{"compound": "CoPS", "space_group": "Pmn21", "system": "ε_[100] = +1%, uniaxial", "method": "r2SCAN", "energy relative to the unstrained cell [meV/atom]": 1.046, "uniaxial stress, positive in tension [GPa]": 2.489}
{"compound": "Ti3Pt", "space_group": "Pm-3n", "system": "(111) plane strained biaxially by -2%", "method": "PET-OMAD-S (machine-learned potential)", "energy relative to the unstrained cell [meV/atom]": 11.16, "mean in-plane stress, positive in tension [GPa]": -5.961}
{"compound": "normal spinel MgAl2O4", "system": "+2% strain along [110], no Poisson relaxation", "method": "PBEsol", "energy relative to the unstrained cell [meV/atom]": 4.037, "uniaxial stress, positive in tension [GPa]": 6.692}
{"compound": "Rb2HgGeSe4", "space_group": "I-42m", "system": "-1.5% biaxial strain in the (100) plane, other dimensions held", "method": "r2SCAN", "energy relative to the unstrained cell [meV/atom]": 2.786, "mean in-plane stress, positive in tension [GPa]": -1.019}
{"compound": "Na3Ag2AuF6", "space_group": "C2/m", "system": "+1.6% biaxial strain in the (001) plane", "method": "r2SCAN", "energy relative to the unstrained cell [meV/atom]": 1.290, "mean in-plane stress, positive in tension [GPa]": 0.830}
{"compound": "β-Si3N4", "space_group": "P63/m", "system": "(0001) plane strained biaxially by +1%", "method": "r²SCAN+rVV10", "energy relative to the unstrained cell [meV/atom]": 3.626, "mean in-plane stress, positive in tension [GPa]": 5.853}
{"compound": "ZrRu2Si", "space_group": "Fm-3m", "system": "-3% strain along [001], no Poisson relaxation", "method": "BLYP", "energy relative to the unstrained cell [meV/atom]": 16.12, "uniaxial stress, positive in tension [GPa]": -11.29}
{"compound": "TiP2O6F2", "space_group": "P-3m1", "system": "ε_biax = +1.5% in the (0001) plane, all other strains zero", "method": "optB88-vdW", "remark": "doubtful: it relaxed to a cell whose proportions differ from the given one's by over 8%", "energy relative to the unstrained cell [meV/atom]": 5.149, "mean in-plane stress, positive in tension [GPa]": 4.350}